Calculated properties

## Co3Pd, (0001)-cut slab, thickness of about 8 Å, with substitution of the outermost Pd by Ni
HSE06 hybrid DFT results
net spin moment: 1.65 Bohr magnetons per atom

## ScInTe2 [R3m]
DFT (PBEsol) results
remark: doubtful: the average over energy may be far from the value at the Fermi level itself, and can even change the other way
average DOS within approximately ±0.4 eV of the Fermi level: 0.229 states/eV per atom

## Pt3Pd [P63/mmc]
DFT (PBEsol) results
average DOS within approximately ±0.2 eV of the Fermi level: 1.867 states/eV per atom
arithmetic mean of the Voigt and Reuss shear moduli: 61.76 GPa
aggregate Young's modulus Y (VRH): 171.9 GPa
single-crystal elastic constant C11: 409.3 GPa
single-crystal elastic constant C12: 218.6 GPa
single-crystal elastic constant C13: 188.8 GPa

## Al4PAsSb2 [Amm2], neutral missing arsenic atom (VAs), supercell of 48 atoms
HSE06 hybrid DFT results
calculated widest DOS gap near the Fermi level EF: 0.548 eV
calculated HOMO-LUMO gap: 0.000 eV